Ru1 Ti6 Zn5 [No. 65] by r2SCAN → Im ε_inter at ħω = 0.5 eV 49, Im ε_inter at ħω = 0.75 eV 42, Im ε_inter at ħω = 1 eV 38, Im ε_inter at ħω = 1.25 eV 33, Im ε_inter at ħω = 1.5 eV 36, Im ε_inter at ħω = 2 eV 24
Ba1 Cu1 Se4 Sn2 [No. 63] by r2SCAN+rVV10 → Im ε_inter at ħω = 0.5 eV 9.7, Im ε_inter at ħω = 0.75 eV 7.5, Im ε_inter at ħω = 1 eV 5.8, Im ε_inter at ħω = 1.25 eV 4.5, Im ε_inter at ħω = 1.5 eV 4.4, Im ε_inter at ħω = 2 eV 3.7
Ca1 Cu6 Ga4 [No. 187] by r2SCAN → Im ε_inter at ħω = 3 eV 7.8, Im ε_inter at ħω = 5 eV 6.7
La2Ag2Ga [C2/m] by r2SCAN → Im ε_inter at ħω = 3 eV 6.9, Im ε_inter at ħω = 5 eV 6.6
Rh1 Sc2 Si3 [No. 194] by r2SCAN → Im ε_inter at ħω = 0.5 eV 38, Im ε_inter at ħω = 0.75 eV 25, Im ε_inter at ħω = 1 eV 21, Im ε_inter at ħω = 1.25 eV 24, Im ε_inter at ħω = 1.5 eV 25, Im ε_inter at ħω = 2 eV 24
Ag2Mg2F7 [Fd-3m] by r2SCAN → Im ε_inter at ħω = 3 eV 0.70, Im ε_inter at ħω = 5 eV 0.89
Al2 Pd2 Y1 [No. 129] by r2SCAN → Im ε_inter at ħω = 3 eV 4.2, Im ε_inter at ħω = 5 eV 6.9
Ga2 Ir1 Mg1 Sr2 [No. 72] by r2SCAN → Im ε_inter at ħω = 0.5 eV 53, Im ε_inter at ħω = 0.75 eV 34, Im ε_inter at ħω = 1 eV 22, Im ε_inter at ħω = 1.25 eV 16, Im ε_inter at ħω = 1.5 eV 17, Im ε_inter at ħω = 2 eV 17